* HfBaGe<sub>2</sub>O<sub>7</sub> in C2: r²SCAN maximum Pockels coefficient r<sub>max</sub> 2.63 pm/V, maximum electro-optic figure of merit n³r 16.7 pm/V, max. EO figure of merit n³r/ε<sub>r</sub> (ε<sub>r</sub> parallel to the field) 1.50 pm/V